Q: What does rev-vdW-DF2 give for fluorine adatom on the (321) surface of molybdenum?
A: The change in zero-point vibrational energy (ZPVE) upon adsorption is 0.05 eV, the net adsorbate charge (Bader partitioning of the electron density) is -0.71 e, the work-function difference between the surface with and without the adsorbate, one adsorbate per 1.11 nm² is 0.17 eV and the ω_max of the adsorbate (harmonic) is 412 1/cm.

Task: estimate the rev-vdW-DF2 result for SiBr₃I on the Si-terminated (021) facet of TiSi₂ in the C49 structure (axis convention a < c < b).
Answer: change in zero-point vibrational energy (ZPVE) upon adsorption 0 eV, net adsorbate charge (Bader partitioning of the electron density) -0.25 e, work-function difference between the surface with and without the adsorbate, one adsorbate per 1.36 nm² 0.03 eV and ω_max of the adsorbate (harmonic) 432 1/cm

Task: estimate the rev-vdW-DF2 result for Hdmap adsorbed on Ni(111) (Hdmap: 1-dimethylamino-2-propanol).
Answer: change in zero-point vibrational energy (ZPVE) upon adsorption 0 eV, net adsorbate charge (Bader partitioning of the electron density) 0.08 e, work-function difference between the surface with and without the adsorbate, one adsorbate per 0.85 nm² -1.16 eV and ω_max of the adsorbate (harmonic) 3648 1/cm

Q: What does rev-vdW-DF2 give for the CH₃CH₂OH/W(110) adsorption system?
A: The change in zero-point vibrational energy (ZPVE) upon adsorption is 0.03 eV, the net adsorbate charge (Bader partitioning of the electron density) is -0.01 e, the work-function difference between the surface with and without the adsorbate, one adsorbate per 1.14 nm² is -0.94 eV and the ω_max of the adsorbate (harmonic) is 3547 1/cm.

Q: What does rev-vdW-DF2 give for Ti(C₆H₆)₂ adsorbed on the Si-terminated TiSi(210) surface (b < c < a)?
A: The change in zero-point vibrational energy (ZPVE) upon adsorption is 0.02 eV, the net adsorbate charge (Bader partitioning of the electron density) is 0.05 e, the work-function difference between the surface with and without the adsorbate, one adsorbate per 1.95 nm² is -0.94 eV and the ω_max of the adsorbate (harmonic) is 3128 1/cm.

Task: estimate the rev-vdW-DF2 result for the SiCl(CH₃)₃/Ir(111) adsorption system.
Answer: change in zero-point vibrational energy (ZPVE) upon adsorption 0 eV, net adsorbate charge (Bader partitioning of the electron density) 0.10 e, work-function difference between the surface with and without the adsorbate, one adsorbate per 1.03 nm² -1.32 eV and ω_max of the adsorbate (harmonic) 3034 1/cm

Q: What does rev-vdW-DF2 give for CH3C(CH2)CH3 adsorbed on Ru(0001)?
A: The change in zero-point vibrational energy (ZPVE) upon adsorption is -0.06 eV, the net adsorbate charge (Bader partitioning of the electron density) is -0.28 e, the work-function difference between the surface with and without the adsorbate, one adsorbate per 1.02 nm² is -0.80 eV and the ω_max of the adsorbate (harmonic) is 2981 1/cm.

Task: estimate the rev-vdW-DF2 result for the O₂/Pt(111) adsorption system.
Answer: change in zero-point vibrational energy (ZPVE) upon adsorption 0.05 eV, net adsorbate charge (Bader partitioning of the electron density) -0.64 e, work-function difference between the surface with and without the adsorbate, one adsorbate per 1.29 nm² 0.09 eV and ω_max of the adsorbate (harmonic) 755 1/cm